Task: estimate the RPBE result for WSi2 (I4/mmm) (C11b structure, in tension along [110], other stresses relaxed) (remark: past the first instability in r2SCAN).
Answer: true tensile stress (at 27.5% tensile strain) 38.3 GPa

Task: estimate the r2SCAN result for cobalt disilicide (Fm-3m) (fluorite-type structure, in uniaxial strain normal to (111), lateral lattice held).
Answer: true tensile stress (at 1.2% tensile strain) 3.82 GPa, true tensile stress (at 3% tensile strain) 8.97 GPa, true tensile stress (at 6% tensile strain) 15.9 GPa, true tensile stress (at 9% tensile strain) 20.0 GPa, true tensile stress (at 10.5% tensile strain) 20.6 GPa and true tensile stress (at 11.2% tensile strain) 20.8 GPa

Q: What does RPBE give for nickel monoaluminide (Pm-3m) (constant hydrostatic P = 4 GPa, tension ∥ [100], other σij relaxed, σ and ε referenced to the state under P alone) (remark: past the first instability in r2SCAN)?
A: The true tensile stress (at 55% tensile strain) is 39.9 GPa, the true tensile stress (at 57.5% tensile strain) is 40.3 GPa, the true tensile stress (at 60% tensile strain) is 40.4 GPa, the true tensile stress (at 62.5% tensile strain) is 40.3 GPa, the true tensile stress (at 65% tensile strain) is 39.9 GPa and the true tensile stress (at 67.5% tensile strain) is 39.2 GPa.

Task: estimate the RPBE result for copper (Fm-3m) (constant hydrostatic P = 4 GPa, tension ∥ [111], other σij relaxed, σ and ε referenced to the state under P alone) (remark: past the first instability in r2SCAN).
Answer: true tensile stress (at 12.5% tensile strain) 18.1 GPa, true tensile stress (at 15% tensile strain) 19.9 GPa, true tensile stress (at 17.5% tensile strain) 21.2 GPa, true tensile stress (at 20% tensile strain) 22.0 GPa, true tensile stress (at 22.5% tensile strain) 22.4 GPa and true tensile stress (at 25% tensile strain) 22.5 GPa